Calculated properties

Within PBEsol on HSE06 geometries, a Be_{Ga}-F_{i} pair in GaN (charge -1, spin 1/2, about Cs symmetry, nucleus: Ga with 4 N at 1.92 to 1.96 Å, 1.92 Å from the atom with the most spin, mean of 2 alike) (remark: the isotropic part lacks core polarization) is found to have a ⁶⁹Ga isotropic hyperfine coupling of -40.1 MHz and an axial hyperfine coupling constant b of ⁶⁹Ga (with A∥ = a + 2b) of 0.90 MHz.